cubic Mg3Hg12FeSe16 (magnesium mercury iron selenide) in I-43m by r2SCAN+rVV10 => calculated band gap 0.00 eV